Simulation summary

Calculations on the Cu interstitial (Cu<sub>i</sub>) in 4H-SiC (4H polytype, charge +1, no free-carrier scattering, 1e20 defects/cm³) with r2SCAN + T-matrix and Boltzmann transport (remark: this method missed its lab check on dopants that give free carriers; the defect's scattering is probably a little low) yield a mean inverse phonon lifetime at 2 THz from defect-induced force-constant changes alone of 0.082 ns⁻¹, a mean inverse phonon lifetime at 3 THz from defect-induced force-constant changes alone of 0.46 ns⁻¹, a mean inverse phonon lifetime at 4 THz from defect-induced force-constant changes alone of 1.7 ns⁻¹, a mean inverse phonon lifetime at 6 THz from defect-induced force-constant changes alone of 12 ns⁻¹, a mean inverse phonon lifetime at 8 THz from defect-induced force-constant changes alone of 57 ns⁻¹ and a mean inverse phonon lifetime at 12 THz from defect-induced force-constant changes alone of 100 ns⁻¹.